Calculated properties

We ran r2SCAN+rVV10 on ScBiSTe₂ in R3m and found that its calculated E_g^dir is 0.942 eV. When the (110) surface of Ru2ZnSi in P4/mmm (4.1 Å film) is calculated with PBEsol, the E_surf is 2.34 J m⁻². When Hg₂TeSe in P-4m2 is calculated with PBE, the calculated electronic gap between occupied and empty levels is 0.000 eV. When the (11-20) surface of In2AlAs3 in P3m1 (4.3 Å film) is calculated with HSEsol, the electron affinity (EA) is 3.45 eV. We ran optB88-vdW on Au substituting for Mg (next to 4 In and 8 Mg) in Mg6AgIn in P4/mmm (1 in 24) (remark: doubtful: it includes the strain energy of another functional's geometry) and found that its energy of substitution is -0.79 eV. When the (010) surface of CdZn2SSe2 in Cm (8.1 Å film) is calculated with LDA, the calculated E_g^dir is 1.639 eV. When Ta₂HfC₃ in P-3m1 is calculated with MACE-MPA-0 (machine-learned potential) (remark: without LO-TO splitting), the ω_max(Γ) is 636 cm⁻¹. When the (100) surface of Zr3Ga2 in P4/mbm (7.3 Å film) is calculated with PBEsol, the mean distance to the closest neighbouring atom is 2.715 angstrom, the slab thickness between the outermost nuclei is 5.809 angstrom and the shortest interatomic distance is 2.611 angstrom. We ran PET-OMat-S (machine-learned potential) on ZrTi₂CN₂ in I4mm and found that its stiffness matrix element C44 is 145.3 GPa, its Hill-averaged Poisson ratio is 0.233, its v_L (polycrystal) is 8.865 km s⁻¹, its shear sound speed (polycrystalline) is 5.228 km s⁻¹ and its Debye temperature (elastic) is 780.4 K. We ran PET-OMAD-S (machine-learned potential) on InSc₄N₅ in I4/mmm and found that its cell volume per atom is 11.4 Å³ per atom. When the (001) surface of TaSi2 in I4/mmm (8.2 Å film) is calculated with PBE (remark: doubtful: it includes the strain energy of another functional's geometry), the E_surf is 1.98 J m⁻². When the (001) surface of Nb3CN2 in Immm (4.7 Å film) is calculated with PBE, the mean density of states in a window of roughly ±0.2 eV centred on E_F is 0.505 states/eV per atom.